DFT results

Crystal & Space group & Case & Method & Remark & Computed band gap [eV] \\
\hline
Pt$_{5}$NiAu$_{4}$ & No. 123 & - & BEEF-vdW & - & 0.0 \\
Zr2Ta3Cr & R-3m & - & rMS-RPBEl & - & 0.0 \\
Ni4ZnO8 & R-3m & - & HSE06 & doubtful & 1.3 \\
RuIr$_{3}$ & No. 221 & on the lattice of ZrIr3 & HSE03 & - & 0.0 \\
Cu$_{3}$Te$_{6}$BrCl$_{2}$ & No. 1 & on the lattice of Au3Te6BrCl2 & PBEsol & - & 0.0 \\
Bi4As2Te3 & P-3m1 & - & HSE06+D3 & - & 0.5 \\
C$_{16}$H$_{4}$F$_{10}$N$_{4}$ & No. 2 & at 4 GPa & rev-vdW-DF2 & - & 1.9 \\
TiRh$_{4}$Zn$_{2}$Ge & No. 123 & -2% biaxial strain in the (001) plane & WC & - & 0.0 \\